Calculated properties

Q: What does DFT (PBEsol) give for the (11-20) surface plane of rhombohedral aluminium oxide (Al2O3) (No. 160) (film thickness 9.0 Å)?
A: The electron affinity is 3.4 eV.
As measured, Al2O3 (amorphous) has an electron affinity of 3 eV.

Task: estimate the DFT-LDA result for the trigonal CrGeTe2 (10-10) surface (No. 164) (film thickness 3.6 Å).
Answer: density of states within about 0.2 eV of the Fermi level 0.575 states/eV per atom, spin polarisation near the Fermi level 62.60 % and largest spin moment on one atom 4.195 μB